| compound | space group | case | theory | remark | result |
|---|---|---|---|---|---|
| Ba3Sn2O7 | I4/mmm | - | ensemble Monte Carlo (on r2SCAN's valleys corrected by HSE06) | still rising where the simulation ends | maximum drift velocity of electrons at 600 K 1.398 10⁷ cm/s |
| tetragonal In<sub>2</sub>AlP<sub>3</sub> (indium aluminum phosphide) | I-4m2 | bands: hse06, direction: fastest, kelvin: 600, field: 100, length: 50, height: 0.02 | ensemble Monte Carlo (on r2SCAN's valleys corrected by HSE06, with an input set by hand) | with an input chosen by hand | maximum drift velocity of electrons at 600 K 0.7 10⁷ cm/s; field at which electrons reach 90% of their maximum velocity at 600 K 69 kV/cm; fall of the electrons' velocity between the field of its maximum and twice that field at 600 K 8 %; drift velocity of electrons at 100 kV/cm and 600 K 0.69 10⁷ cm/s; mean energy of electrons at 100 kV/cm and 600 K 0.217 eV; mean velocity of electrons over their first 50 nm at 100 kV/cm and 600 K 0.74 10⁷ cm/s |
| chalcopyrite MgGeAs<sub>2</sub> | - | bands: hse06, direction: fastest, kelvin: 600, field: 100, length: 50, height: 0.574 | ensemble Monte Carlo (on r2SCAN's valleys corrected by HSE06, with an input set by hand) | with an input chosen by hand | maximum drift velocity of electrons at 600 K 1.053 10⁷ cm/s; field at which electrons reach 90% of their maximum velocity at 600 K 9.1 kV/cm; field at the electrons' peak velocity at 600 K 13 kV/cm; fall of the electrons' velocity between the field of its maximum and twice that field at 600 K 35 %; drift velocity of electrons at 100 kV/cm and 600 K 0.28 10⁷ cm/s; mean energy of electrons at 100 kV/cm and 600 K 0.638 eV |
| monoclinic Ag<sub>2</sub>InGaO<sub>4</sub> (silver indium gallium oxide) | P2/m | bands: hse06, direction: fastest, kelvin: 600, field: 100, length: 50 | ensemble Monte Carlo (on r2SCAN's valleys corrected by HSE06) | - | maximum drift velocity of electrons at 600 K 1.831 10⁷ cm/s; field at which electrons reach 90% of their maximum velocity at 600 K 180 kV/cm; field at the electrons' peak velocity at 600 K 230 kV/cm; drift velocity of electrons at 100 kV/cm and 600 K 0.96 10⁷ cm/s; mean energy of electrons at 100 kV/cm and 600 K 0.111 eV; mean velocity of electrons over their first 50 nm at 100 kV/cm and 600 K 0.88 10⁷ cm/s |
| monoclinic RbLiZn<sub>3</sub>O<sub>4</sub> (rubidium lithium zinc oxide) | Cm | - | ensemble Monte Carlo (on r2SCAN's valleys corrected by HSE06) | - | maximum drift velocity of electrons at 600 K 1.667 10⁷ cm/s; field at which electrons reach 90% of their maximum velocity at 600 K 400 kV/cm; electron mobility along the field by Monte Carlo at 600 K 44 cm²/(V s); mean energy of electrons at 100 kV/cm and 600 K 0.088 eV; mean velocity of electrons over their first 50 nm at 100 kV/cm and 600 K 0.41 10⁷ cm/s; drift velocity of electrons at 100 kV/cm and 600 K 0.43 10⁷ cm/s |